DFT results

When Li substituting for Ag (Li_Ag) in rhombohedral silver fulminate (AgNCO) (on 1 of 6 sublattice sites) is calculated with SCAN+rVV10 (remark: doubtful: it includes the strain energy of another functional's geometry), the ΔE_sub is -2.65 eV. We ran DFT-HSE06 on CoSrO₆At (P312) and found that its theoretical direct band gap is 3.032 eV. When a neutral Al-on-Ga antisite defect (Al_Ga) in a sheet of AlGaSe₃ (relative to the pure elements, supercell of 30 atoms) is calculated with GAM (remark: doubtful: it includes the strain energy of another functional's geometry), the formation enthalpy is 0.57 eV. When a (010)-oriented surface of ordered CdS₀.₂Se₀.₂Te₀.₆ (Cm) (8.9 Å thick) is calculated with DFT-HSE06, the average nearest-neighbor distance is 2.645 Å, the vertical distance between the film's topmost and bottommost nuclei is 7.476 Å and the minimum interatomic distance is 2.482 Å. We ran DFT-r2SCAN on Ga₃Ta₅ (I4/mcm) and found that its electronic density of states near the Fermi level (within about 0.4 eV) is 0.550 states/eV per atom. We ran PET-OMat-S (machine-learned potential) on FeCo4NiPd2 (Cm) and found that its formation enthalpy is 0.06 eV/atom. We ran HSE12s on a (100)-oriented surface of Al₂Ni₂Sc (P4/nmm) (3.8 Å thick) and found that its electronic density of states near the Fermi level (within about 0.2 eV) is 0.529 states/eV per atom. We ran DFT-PBEsol on a (100)-oriented surface of Ga₃P₂As (C2/m) (11.8 Å thick) and found that its IP is 4.67 eV. When AgY₃Mg₂ (P4/mmm) is calculated with DFT-PBEsol, the lowest Γ-point phonon frequency excluding acoustic modes (imaginary reported as negative) is 73.95 cm^-1. When Sb substituting for Si (Sb_Si) (6-fold site) in Ni₁₂Zr₂Si₇ (P3̄) (on 1 of 14 sublattice sites) is calculated with DFT-r2SCAN, the ΔE_sub is 1.11 eV. We ran DFT-PBEsol on a neutral Al-on-Ag antisite defect (Al_Ag) in Al₂CuAg₂ (R3̄m) (relative to the pure elements, supercell of 35 atoms) and found that its formation enthalpy is -0.23 eV. When a freestanding sheet of VMoTe₄ (Cm) (3-layer-thick film) is calculated with DFT-r2SCAN (remark: doubtful), the vacuum work function is 4.90 eV. When a freestanding sheet of BiSb₂Te₄ (R3̄m) (1L nanosheet) is calculated with BEEF-vdW (remark: doubtful), the electronic density of states near the Fermi level (within about 0.2 eV) is 0.519 states/eV per atom. We ran DFT-PBEsol on Zn2PbMnO6 (R3) (remark: doubtful) and found that its mh* (harmonic average over directions) is 3.732 mₑ. When a freestanding sheet of PtSnTaS₆ (Cm) (1L nanosheet) is calculated with DFT-HSE06 (remark: doubtful: it includes the strain energy of another functional's geometry), the formation enthalpy is -0.61 eV/atom. We ran MGGAC on a (101̄0)-oriented surface of Ti₃Zr₃GeSi₂ (P6̄2m) (6.1 Å thick) and found that its electronic density of states near the Fermi level (within about 0.2 eV) is 1.251 states/eV per atom.